First-principles data

## aluminum nitride, complex formed by a Sc-on-Al substitution and a Ca-on-Al substitution, charge 0, spin 1/2, about C1 symmetry, nucleus: Ca with 4 N at 2.18 to 2.23 Å, part of the defect, 2.23 Å from the atom with the most spin
PBEsol on HSE06 geometries results
remark: the isotropic part lacks core polarization
⁴³Ca Fermi-contact hyperfine constant: 6.78 MHz
anisotropic ⁴³Ca hyperfine constant b (A∥ = a + 2b): -8.48 MHz

## sapphire (alumina), complex formed by a Si-on-Al substitution and a Ca-on-Al substitution, charge +1, spin 1/2, about C1 symmetry, nucleus: Ca with 6 O at 2.06 to 2.36 Å, part of the defect, 4.07 Å from the atom with the most spin
r2SCAN on HSE06 geometries results
remark: the isotropic part lacks core polarization
⁴³Ca Fermi-contact hyperfine constant: -10.2 MHz
anisotropic ⁴³Ca hyperfine constant b (A∥ = a + 2b): -3.73 MHz

## β-gallium oxide, complex formed by a Ca-on-Ga substitution and a C-on-O substitution, charge 0, spin 1/2, on the O site with 3 Ga at a mean 1.91 Å and the Ga site with 6 O at a mean 2.00 Å, about C1 symmetry, nucleus: Ca with 5 O at 2.16 to 2.34 Å and 1 C at 2.58 Å, part of the defect, 2.58 Å from the atom with the most spin
PBEsol on HSE06 geometries results
remark: the isotropic part lacks core polarization
⁴³Ca Fermi-contact hyperfine constant: -18.2 MHz
anisotropic ⁴³Ca hyperfine constant b (A∥ = a + 2b): -2.62 MHz